Computed values

With r2SCAN meta-GGA, we obtain for Ca2LaRuO6 (Pc) a mean Bader charge (Ca) of 1.58 e, a mean Bader charge (La) of 2.14 e, a mean Bader charge (Ru) of 2.13 e and a mean Bader charge (O) of -1.24 e.
Calculations on La2Ru2Cu (Immm) with r2SCAN meta-GGA yield a mean Bader charge (La) of 1.23 e, a mean Bader charge (Ru) of -1.03 e and a mean Bader charge (Cu) of -0.39 e.
Calculations on C6H8ClN3O2 (P21/c) with r2SCAN+rVV10 yield a mean Bader charge (C) of 0.48 e, a mean Bader charge (H) of 0.10 e, a mean Bader charge (O) of -0.51 e, a mean Bader charge (N) of -0.76 e and a mean Bader charge (Cl) of -0.32 e.
With r2SCAN+rVV10, we obtain for AgGa2Se4 (I-4) a mean Bader charge (Ag) of 0.36 e, a mean Bader charge (Ga) of 1.05 e and a mean Bader charge (Se) of -0.62 e.
With r2SCAN meta-GGA, we obtain for YPdZn4 (F-43m) a mean Bader charge (Y) of 1.64 e, a mean Bader charge (Pd) of -0.71 e and a mean Bader charge (Zn) of -0.23 e.
Calculations on Ba2PdPt4Ge3 (P-4m2) with r2SCAN meta-GGA yield a mean Bader charge (Ba) of 1.31 e, a mean Bader charge (Pd) of -0.20 e, a mean Bader charge (Pt) of -0.85 e and a mean Bader charge (Ge) of 0.33 e.
With r2SCAN meta-GGA, we obtain for YMgGa6 (P4/mmm) a mean Bader charge (Y) of 1.50 e, a mean Bader charge (Mg) of 1.61 e and a mean Bader charge (Ga) of -0.52 e.
With r2SCAN meta-GGA, we obtain for Zr2Rh2Ge (C2/c) a mean Bader charge (Zr) of 1.60 e, a mean Bader charge (Rh) of -1.22 e and a mean Bader charge (Ge) of -0.76 e.
Calculations on Hf6Fe5Co (Immm) with r2SCAN meta-GGA yield a mean Bader charge (Hf) of 1.29 e, a mean Bader charge (Fe) of -1.30 e and a mean Bader charge (Co) of -1.26 e.
Calculations on ScFe4P12 (Im-3) with r2SCAN meta-GGA yield a mean Bader charge (Sc) of 1.72 e, a mean Bader charge (Fe) of 0.26 e and a mean Bader charge (P) of -0.23 e.
Calculations on K3LiU2S6 (C2/m) with r2SCAN+rVV10 yield a mean Bader charge (K) of 0.80 e, a mean Bader charge (Li) of 0.92 e, a mean Bader charge (U) of 2.10 e and a mean Bader charge (S) of -1.26 e.
With r2SCAN meta-GGA, we obtain for BaNi5InP2 (P4/mmm) a mean Bader charge (Ba) of 1.33 e, a mean Bader charge (Ni) of -0.06 e, a mean Bader charge (In) of 0.51 e and a mean Bader charge (P) of -0.77 e.
Calculations on La2Ni4CuGa3 (P-4m2) with r2SCAN meta-GGA yield a mean Bader charge (La) of 1.52 e, a mean Bader charge (Ni) of -0.57 e, a mean Bader charge (Cu) of -0.27 e and a mean Bader charge (Ga) of -0.16 e.
Calculations on VIr6Al5 (Immm) with r2SCAN meta-GGA yield a mean Bader charge (V) of 1.22 e, a mean Bader charge (Ir) of -2.09 e and a mean Bader charge (Al) of 2.27 e.
With r2SCAN meta-GGA, we obtain for K2Ca4USi4O16 (P-1) a mean Bader charge (K) of 0.88 e, a mean Bader charge (Ca) of 1.64 e, a mean Bader charge (U) of 3.06 e, a mean Bader charge (Si) of 3.31 e and a mean Bader charge (O) of -1.54 e.
With r2SCAN meta-GGA, we obtain for CsRb2Sn2F7 (C2/m) a mean Bader charge (Cs) of 0.92 e, a mean Bader charge (Rb) of 0.90 e, a mean Bader charge (Sn) of 1.56 e and a mean Bader charge (F) of -0.83 e.
Calculations on PdPt6Sb2 (Immm) with r2SCAN meta-GGA yield a mean Bader charge (Pd) of 0.08 e, a mean Bader charge (Pt) of -0.35 e and a mean Bader charge (Sb) of 1.00 e.
Calculations on Fr2CuAsBr6 (Fm-3m) with r2SCAN+rVV10 yield a mean Bader charge (Fr) of 0.85 e, a mean Bader charge (Cu) of 0.67 e, a mean Bader charge (As) of 0.95 e and a mean Bader charge (Br) of -0.55 e.
With r2SCAN+U+rVV10, we obtain for Ag3CuCl8 (C2/m) a mean Bader charge (Ag) of 0.83 e, a mean Bader charge (Cu) of 1.01 e and a mean Bader charge (Cl) of -0.44 e.
With r2SCAN meta-GGA, we obtain for LaPd5As2 (Immm) a mean Bader charge (La) of 1.68 e, a mean Bader charge (Pd) of -0.26 e and a mean Bader charge (As) of -0.18 e.
Calculations on Y4Rh2InGe4 (C2/m) with r2SCAN meta-GGA yield a mean Bader charge (Y) of 1.62 e, a mean Bader charge (Rh) of -0.99 e, a mean Bader charge (In) of -0.65 e and a mean Bader charge (Ge) of -0.96 e.
Calculations on Rb5AlMo4O16 (P1) with r2SCAN meta-GGA yield a mean Bader charge (Rb) of 0.89 e, a mean Bader charge (Al) of 2.58 e, a mean Bader charge (Mo) of 2.69 e and a mean Bader charge (O) of -1.11 e.
Calculations on HgIn4Se3 (Pmn2_1) with r2SCAN+rVV10 yield a mean Bader charge (Hg) of -0.51 e, a mean Bader charge (In) of 0.80 e and a mean Bader charge (Se) of -0.90 e.
Calculations on Tl3TmY2S6 (C2/m) with r2SCAN+rVV10 yield a mean Bader charge (Tl) of 0.62 e, a mean Bader charge (Tm) of 1.97 e, a mean Bader charge (Y) of 2.02 e and a mean Bader charge (S) of -1.31 e.